DFT results

We ran hybrid DFT (HSE06) on Ge replacing Si adjacent to vanadium replacing Si in 4H-SiC (4H polytype, charge 0, spin 1/2, on the hexagonal site of Si and the quasi-cubic site of Si, about Cs symmetry, nucleus: Si with 4 C at 1.87 to 1.89 Å, 3.05 Å from the atom with the most spin, mean of 2 alike) and found that its atomic spin population (Voronoi partitioning) is 0.007 electrons, its spin-up minus spin-down s occupation in the atom's PAW sphere is 0.003 electrons and its atomic p spin population ρ_p (PAW sphere) is 0.004 electrons.
We ran DFT-PBEsol on the band of the Al-O stretch of O bonded to Al and two Hf (mixed with the skeletal bend at Hf bonded to C and six O; one mode per cell) at the reacting site after the step O-H* + AlMe3 → O-AlMe2* + CH4 on hydroxylated monoclinic HfO₂(1̄11) slab carrying 2.3 bridging and 2.3 terminal OH groups per square nanometer (computational cell 1.3 nm² in area) (remark: such values missed their lab check in r2SCAN+rVV10; the product may have lower forms) and found that its ω_harm is 779 cm-1.
We ran r²SCAN+rVV10 on ZrS2 [P-3m1] (1T polytype, in shear on (0001) along [2-1-10], other stresses relaxed) (remark: the indices depend on the axes' setting, which may be turned 180° about c from the usual one) and found that its gap between the layers (at 0% shear strain) is 2.973 Å, its gap between the layers (at 1.4% shear strain) is 2.975 Å, its gap between the layers (at 3.5% shear strain) is 2.989 Å, its gap between the layers (at 5.2% shear strain) is 3.004 Å, its gap between the layers (at 6.1% shear strain) is 3.014 Å and its gap between the layers (at 7% shear strain) is 3.025 Å.
When the reaction HCOOH* → HCO* + OH* on Ru(0001) precovered with 1.3 dmbd per nm² (1.59 nm² cell, dmbd: 2,3-dimethylbutadiene) is calculated with harmonic transition-state theory on optB88-vdW//rev-vdW-DF2 (remark: the same calculation in rev-vdW-DF2 missed its lab check on clean surfaces' barriers), the log10 of the forward rate coefficient in s⁻¹ at 200 °C is 11.5, the log10 of the forward rate coefficient in s⁻¹ at 300 °C is 11.6 and the log10 of the forward rate coefficient in s⁻¹ at 400 °C is 11.7.
When the reaction N-TiBr3* + NH3 → N-TiBr2(NH2)* + HBr (co-reactant's ligand exchange; following N-H* + TiBr4 → N-TiBr3* + HBr; the grafted Ti is bonded to one N and two NH of the surface) on TiN(111), with a full layer of NH in the places of the next N (slab model with a 0.93 nm² lateral cell) is calculated with r²SCAN+rVV10, the difference in zero-point energy between the transition state and the adsorbed state is -0.16 eV, the zero-point energy correction to the transition-state energy relative to the separated reactants is -0.08 eV, the zero-point correction to E_ads before reaction is 0.08 eV and the zero-point vibrational contribution to the energy of reaction, from isolated reactants to isolated products is -0.08 eV.
We ran DFT-PBEsol on tetragonal (P42/nmc) ZrO2 with Y on 12.5% of the cation sites and compensating vacancies on 3.12% of the O sites (clamped to the polar phase's (001) plane at -2% biaxial strain, in its own lowest orientation, one quasi-random Zr28Y4O62 cell) (remark: not checked against measurements) and found that its min(a_pc, b_pc, c_pc) is 4.988 Å, its length of the middle pseudocubic axis is 5.162 Å and its long-axis lattice parameter of the pseudocubic cell is 5.163 Å.
When the H₂O₂-induced oxidation in water of the Ge–Si linkage in a GeH₂F–SiH₃ cluster representing SiGe (stepwise oxidation mechanism, 3 additional explicit waters, etchant concentration 1 mol/L) is calculated with ωB97M-V/SMD//B3LYP-D4 (remark: this method missed its lab check; ωB97M-V's barriers for Ge and SiGe are far above those from measured etch rates), the activation free energy at 25 °C (largest rise from the reactants or any earlier minimum) is 108.6 kJ/mol, the base-10 logarithm of the per-bond Eyring rate in s⁻¹ at 25 °C and an etchant concentration of 1 mol L⁻¹ is -6.2 and the log10 k_Eyring (second order, per bond, k in L mol⁻¹ s⁻¹, dilute limit, 25 °C) is -6.2.
When Si2Cl6 adsorbed on Si-terminated PtSi(011) (axes b < a < c) precovered with 3.8 CH3 per nm² (slab area 1.58 × 10⁻¹⁴ cm² per cell) is calculated with optB88-vdW//rev-vdW-DF2 (remark: the same calculation in rev-vdW-DF2 missed its lab check on clean surfaces), the adsorption energy ΔE_ads (exothermic negative) is -0.79 eV and the adsorption energy difference from the bare surface (positive if weaker) is -0.12 eV.
We ran optB86b-vdW on GaSe-type AlTe in a parallel bilayer, interlayer slip from the AbbA BccB to the AbbA CaaC stacking (stacking listed bottom to top, anions in uppercase) (remark: not checked against measurements; sensitive to the choice of valence shells) and found that its E_DW (shear wall, FK model) is 0.676 eV/nm, its FK-model line energy of a tensile stacking boundary is 1.093 eV/nm and its width of a tensile stacking boundary according to the Frenkel-Kontorova model is 6.39 nm.
We ran RPBE//rev-vdW-DF2 on the reaction Ir(CH2CHCHCH2)(Cp)* → Ir(cyclo[CCHCHCHCH])(CH2CHCHCH2)* + H* on Ir(111) precovered with 5.6 CO per nm² (1.61 nm² cell) (remark: the barrier may be too low, as DFT didn't follow the whole path; the reactant is unbound in this method, so this means little) and found that its barrier height from the adsorbed reactant to the transition state is 0.58 eV.
We ran r²SCAN with HSE06 band edges on interstitial Ta in cubic Sc2O3 [Ia-3] (with the pure elements as reservoirs) (remark: a lower state may be missing; an unsure finite-size correction; not checked against measurements) and found that its defect formation energy at mid-gap is 2.83 eV and its defect charge state q (E_F at midgap) is 4 e.
When the reaction SiH3SiH2* → SiH3* + SiH2* on Ni-terminated δ-Ni2Si(100) (axes b < a < c) precovered with 13.4 Si per nm² (1.05 nm² cell) is calculated with RPBE//rev-vdW-DF2 (remark: the surface itself rearranges), the barrier height from the adsorbed reactant to the transition state is 1.49 eV and the reverse activation barrier from the separately adsorbed products is 1.86 eV.